Computed values

When the reaction OH* + H* → O* + H2(g) (elimination from an adsorbed fragment; the group's H leaves with the other site's H) at two bonded surface atoms (In-OH and N-H) on otherwise clean InN(10-10) (1.61 nm² cell) is calculated with transition-state theory on RPBE//r²SCAN+rVV10 (remark: not checked against measurements; a spin crossing wasn't calculated; the surface rearranged as it relaxed), the lg(k/s⁻¹), path start → TS, at 400 °C is -21.0, the lg(k/s⁻¹), path start → TS, at 550 °C is -14.7 and the lg(k/s⁻¹), path start → TS, at 700 °C is -10.3.

We ran LAK + Landauer transport on the Zn-decorated Σ5 (210)[001] symmetric tilt grain boundary in bcc W (substituting for W, 1.11 solute atoms per nm²) (remark: the same calculation in r2SCAN missed its lab check on pure metals' clean boundaries; may not be converged) and found that its RA_doped − RA_clean is 0.11 fΩ m², its RA is 1.70 fΩ m², its mean electron reflectance is 56.0 % and its Landauer conductance per unit cross-sectional area is 0.3285 ×10¹⁵ S/m².

We ran optB88-vdW//rev-vdW-DF2 on H₂* → 2 H* on N(CH₃)₂-precovered Mo(321) (3.6 N(CH₃)₂/nm²) (1.11 nm² cell) (remark: the same calculation in rev-vdW-DF2 missed its lab check on clean surfaces' barriers; an adsorbed state may be short-lived; it may split as it lands) and found that its activation barrier relative to the adsorbed reactant is 0.05 eV.

We ran PBEsol on HSE06 geometries on Ge on Al's site next to Si on Al's site in α-Al2O3 [R-3c] (charge +1, spin 1/2, about C1 symmetry, nucleus: O with 3 Al at 1.85 to 2.00 Å and 1 Ge at 1.87 Å, 1.87 Å from the atom with the most spin) (remark: this charge is never the stable one; the sign means little, as η is near 1) and found that its ¹⁷O quadrupole coupling constant is -2.86 MHz.

We ran RPBE on Co_2/IrO₂(110) (clean surface) (lowest form found, unreacted with the surface) (remark: the same calculation in r2SCAN+rVV10 missed its lab check; may include a change of the surface itself; the thin slab distorts) and found that its cluster binding energy per atom vs. separated adatoms on the surface (positive = bound) is 0.21 eV and its E_detach (one atom to an isolated adatom) is 0.43 eV.

When Ir dissolved in HfC [Fm-3m] (rich limits set by the pure elements or spontaneous vacancies, ignoring other compounds) is calculated with RPBE on r²SCAN geometries (remark: the same calculation in r2SCAN missed its lab check), the equilibrium activation energy for diffusion by the Hf vacancy mechanism, relative to its most stable site (Hf-rich limit) is 11.30 eV, the equilibrium activation energy for diffusion by the C vacancy mechanism, relative to its most stable site (Hf-rich limit) is 3.33 eV, the equilibrium activation energy for diffusion by the Hf vacancy mechanism, relative to its most stable site (C-rich limit) is 10.18 eV and the equilibrium activation energy for diffusion by the C vacancy mechanism, relative to its most stable site (C-rich limit) is 6.69 eV.

When SiH₃CH₃ adsorbed on Ru/Si-terminated CsCl-type RuSi(110) precovered with 13.4 O per nm² (0.97 nm² cell) is calculated with r²SCAN+rVV10//rev-vdW-DF2 (remark: the same calculation in rev-vdW-DF2 missed its lab check on clean surfaces; the surface itself rearranges; the layer rearranges into a lower form than its reference; it may split as it lands; may include a further rebuilding of the surface), the adsorption energy ΔE_ads (exothermic negative) is -0.32 eV.

We ran r²SCAN-D4/SMD//B3LYP-D4 on the aqueous oxidation of the Si-Si bond of SiF3-SiF3 (a cluster model of silicon) by H2O2 (3 further explicit waters, etchant at 1 mol/L, multistep oxidation) (remark: this method missed its lab check) and found that its Gibbs free energy of activation ΔG‡ at 25 °C for the greatest climb from the reactants or any previously reached minimum is 19.3 kJ mol⁻¹ and its common logarithm of the transition-state theory (TST) rate per bond per second in 1 molar etchant at 25 °C is 9.4.

When F-adsorbed Pd(111) (θ = 1.3 F/nm², initially adsorbate-free surface) (0.79 nm² cell) is calculated with r²SCAN+rVV10 (remark: its electronic state is in doubt; r2SCAN+rVV10's magnetism here may be an artefact; this method missed its lab check on level shifts), the work function (WF) is 5.57 eV and the work function change relative to the unmodified surface is 0.32 eV.

When the reaction Rh(acac)(cod)* → Rh(cyclo[CCH2CH2CHCHCH2CH2CH])(acac)* + H* on Rh(211) precovered with 5.6 Al per nm² (1.78 nm² cell, acac: acetylacetonate, cod: 1,5-cyclooctadiene) is calculated with rev-vdW-DF2, the transition-state C–H bond length for the bond being broken is 1.45 Å, the TS imaginary mode frequency with a frozen slab (absolute value) is 584 cm^-1, the Bader charge on the adsorbate in the transition state (net) is -1.01 e and the ZPE(TS) − ZPE(reactant state) is -0.20 eV.

When the gas-phase protolysis SiCl(CH3)3 + CH3C(O)OH → Si(CH3)3(OC(CH3)(O)) + HCl is calculated with ωB97M-V//ωB97X-D3(BJ) (remark: this method missed its lab check on activation energies), the ΔH‡(298 K) relative to separated reactants on the singlet surface is 85.7 kJ mol⁻¹.

When an O atom (of a hydroxyl; neighbours Zn at 1.96 Å (which has 5 O), Ga at 2.10 Å (5 O), Zn at 2.40 Å (5 O); H at 0.973 Å; 0.97 Å from the defect) at interstitial H (charge +1; as a hydroxyl; nearest metals Zn at 2.4 Å, Ga at 2.7 Å, Zn at 2.8 Å, Ga at 2.8 Å and Zn at 2.9 Å) in low-density amorphous InGaZnO₄ (5.53 g/cm³) (1 eV broadening, energy scale calibrated to ZnO's measured peak) is calculated with r²SCAN with half a core hole (remark: not checked against measurements; a learned potential made the glass), the maximum cross-section σ_max of the 1st of 2 O K-edge absorption peaks is 0.95 Mb and the O K-edge absorption cross section at the 2nd of 2 peaks is 1.27 Mb.

When the gas-phase ion-pair formation e⁻ + YH(NMe2)2 → YH(NMe2)⁻ + NMe2⁺ (rearranged) + e⁻ is calculated with ωB97M-V//ωB97X-D3(BJ) (remark: not checked against measurements), the reaction threshold energy from thermochemistry at 0 K is 8.73 eV.

We ran PBEsol on rescaled r²SCAN geometries on a freestanding [001]-oriented nanowire, 0.98 nm in diameter, of Cu₃Al [Pmmn] (with the a axis shorter than b, 28 atoms per repeat, as Al7Cu21) and found that its Fermi-level DOS per atom is 0.291 states/(eV atom).

When the Mg(Ga)–Cd(Ga) center in α-GaN (net spin 2 μB at charge 0 and 1 μB at charge -1) is calculated with DFT-r2SCAN (remark: such values missed their lab check), the ΔE_rel at q = 0, initial geometry q = -1 is 0.17 eV, the mean number of phonons emitted (Huang–Rhys factor) on relaxing in charge state 0 from the charge -1 geometry is 2.5, the effective phonon energy ħΩ in charge state 0, along the 0/-1 configuration coordinate is 26 meV, the ΔE_rel at q = -1, initial geometry q = 0 is 0.18 eV, the mean number of phonons emitted (Huang–Rhys factor) on relaxing in charge state -1 from the charge 0 geometry is 2.7 and the effective phonon energy ħΩ in charge state -1, along the 0/-1 configuration coordinate is 32 meV.

When the reaction AlCpCl2* → AlCpCl* + Cl* on Al-terminated Ni2Al3(10-11) is calculated with harmonic transition-state theory on RPBE//rev-vdW-DF2, the decadic logarithm of the forward rate coefficient in s⁻¹ at 200 °C is 4.8, the decadic logarithm of the forward rate coefficient in s⁻¹ at 300 °C is 5.9, the decadic logarithm of the forward rate coefficient in s⁻¹ at 400 °C is 6.7, the 300 °C reverse rate constant per site at unit coverages, log10(k/s⁻¹) is 7.9 and the log10 of the reactive uptake coefficient per gas-surface collision at T = 300 °C is 0.0.

When near-interface regular Si–O bond, a-Al₂O₃ on a-SiO₂ (0.4 Å into the amorphous Al2O3 from interface 1, total charge 0, reaction: Si-O + HF → Si-F + H-O) is calculated with r²SCAN+rVV10 (remark: one path at one site in one model; an end point may not be fully relaxed; not checked against measurements), the energy of the initial state with respect to the neutral site plus free HF is -0.62 eV, the apparent reaction barrier measured from the isolated neutral site and gaseous HF is 1.33 eV and the E_FS − E(site⁰) − E(HF, gas) is 0.56 eV.

When polar orthorhombic (Pca21) HfO2 with Ca on 3.12% of the cation sites and Mo on 3.12% of the cation sites (stress-free, one quasi-random Hf30CaMoO64 cell, single domain, axis 1 the long one and 3 along the polarization as counted from fluorite) is calculated with DFT-r2SCAN (remark: not checked against measurements), the elastic stiffness coefficient c11 (Voigt notation) is 331 GPa, the elastic stiffness coefficient c22 (Voigt notation) is 393 GPa, the elastic stiffness coefficient c33 (Voigt notation) is 388 GPa, the elastic stiffness coefficient c23 (Voigt notation) is 125 GPa, the elastic stiffness coefficient c13 (Voigt notation) is 93 GPa and the elastic stiffness coefficient c12 (Voigt notation) is 124 GPa.

When the reaction of MoCl₃I with HI to form MoCl₂I₂ and HCl in the gas phase is calculated with transition-state theory with Eckart tunneling on r²SCAN-D4//ωB97X-D3(BJ) (remark: the same calculation in ωB97M-V missed its lab check on rates; part of the path wasn't followed, so the barrier may be higher), the log10 of the high-pressure-limit rate constant (cm³ molecule⁻¹ s⁻¹) at 100 °C is -19.9, the log10 of the high-pressure-limit rate constant (cm³ molecule⁻¹ s⁻¹) at 200 °C is -18.6, the log10 of the high-pressure-limit rate constant (cm³ molecule⁻¹ s⁻¹) at 300 °C is -17.6 and the log10 of the high-pressure-limit rate constant (cm³ molecule⁻¹ s⁻¹) at 400 °C is -17.0.

We ran DFT-HSE06 on the Hᵢ–Vac(O) center in zircon (ZrSiO₄) (charge 0, spin 1/2, about Cs symmetry, nucleus: O with 1 Si at 1.63 Å and 2 Zr at 2.18 to 2.20 Å, 2.18 Å from the atom with the most spin) (remark: this charge is never the stable one; the sign means little, as η is near 1) and found that its ¹⁷O quadrupole coupling constant is 2.93 MHz and its η_Q is 0.99.

We ran DFT-r2SCAN on an O atom (bonded to 4 In at 2.13 to 2.41 Å) (the higher in coupling of 2 such) in amorphous In-Zn oxide (In:Zn = 2:1) (defect-free, quenched sample 7) (remark: such values missed their lab check; a learned potential made the glass) and found that its ¹⁷O NMR quadrupolar coupling parameter C_Q is 1.87 MHz and its asymmetry parameter η of the electric field gradient tensor is 0.51.

When the reaction Ru(Me-amd)2(CO)2* → Ru(Me-amd)(CO)2* + Me-amd* on Ru(0001) precovered with 4.4 C2H5 per nm² (1.59 nm² cell, Me-amd: N,N'-dimethylacetamidinate) is calculated with harmonic transition-state theory on RPBE//rev-vdW-DF2 (remark: the layer rearranges into a higher form than its reference, and a lower one may exist; the search may have missed a lower arrangement of the layer; DFT didn't follow the whole path; may be too fast, as any rise to the separated fragments isn't counted; the reactant is unbound in this method, so this means little), the decadic logarithm of the forward rate coefficient in s⁻¹ at 200 °C is 9.5, the decadic logarithm of the forward rate coefficient in s⁻¹ at 300 °C is 10.2 and the decadic logarithm of the forward rate coefficient in s⁻¹ at 400 °C is 10.7.

When the Ti(Hf)–Sr(Hf) center in monoclinic HfO₂ [P2₁/c] (charge -1, spin 1/2, about C1 symmetry, nucleus: O with 3 Hf at 2.05 to 2.12 Å, 2.68 Å from the atom with the most spin) is calculated with r²SCAN on HSE06 geometries (remark: this charge is never the stable one; in a test radical the isotropic part was over 25% off the all-electron value), the ¹⁷O Fermi contact term is -7.01 MHz and the ¹⁷O dipolar hyperfine coupling T (A∥ = a_iso + 2T) is -5.09 MHz.

We ran DFT-r2SCAN on vacancy-assisted Ge migration in NbC [Fm-3m] (on Nb's site, paired with a vacancy of Nb) (remark: not checked against measurements; activation energies built on it missed their lab check) and found that its 3D migration barrier is 4.00 eV and its highest saddle-point energy for solute jumps, relative to the most stable solute–vacancy pair is 1.10 eV.